With r2SCAN+rVV10, we obtain for HgMnF6 [No. 148] a calculated widest gap near the Fermi level of 2.830 eV and a calculated gap between filled and empty levels of 2.830 eV. With r2SCAN+rVV10, we obtain for a substitutional Mg impurity at the Zn site (site 3 of 4) in CdZnTe2 [No. 1] (1 in 8) a calculated widest gap near the Fermi level of 1.419 eV and a calculated gap between filled and empty levels of 1.419 eV. With HSE06, we obtain for a substitutional As impurity at the Se site (site 3 of 4) in RbSb2Se4 [No. 2] (1 in 24) a calculated widest gap near the Fermi level of 1.565 eV and a calculated gap between filled and empty levels of 0.000 eV. Calculations on Se substituting for Cl (4-fold site) in RbLiCl2 [Cmcm] (1 in 24) with N12-SX yield a calculated widest gap near the Fermi level of 3.434 eV, a calculated gap between filled and empty levels of 1.380 eV, a net spin moment of the cell of 1 μB and a largest spin moment on one atom of 0.547 μB. With M05, we obtain for In4Al3As4Sb3 [Imm2] a calculated widest gap near the Fermi level of 1.404 eV and a calculated gap between filled and empty levels of 1.404 eV. Calculations on Cd substituting for V in TaVO5 [Pnma] (1 in 4) with PBE0 yield a calculated widest gap near the Fermi level of 2.760 eV, a calculated gap between filled and empty levels of 2.760 eV, a net spin moment of the cell of 3 μB and a largest spin moment on one atom of 1.125 μB. With HSE06, we obtain for a neutral vacancy on the In sublattice (site 3 of 4) in In2AlN3 [No. 156] (36-atom cell) a calculated widest gap near the Fermi level of 0.604 eV, a calculated gap between filled and empty levels of 0.604 eV, a net spin moment of the cell of 3 μB and a largest spin moment on one atom of 0.522 μB. Calculations on a substitutional As impurity at the Se site (site 1 of 2) in Cd4SSe3 [No. 31] (1 in 12) with HSE06 yield a calculated widest gap near the Fermi level of 1.361 eV and a calculated gap between filled and empty levels of 0.000 eV.